Simulation summary

## gaseous Co(OH)⁻, quartet, anion of: hydroxocobalt
PBE0-D3(BJ)//ωB97X-D3(BJ) results
remark: the doublet is spin-contaminated, so the true gap may differ much
change in electronic energy from quartet to doublet: 0.61 eV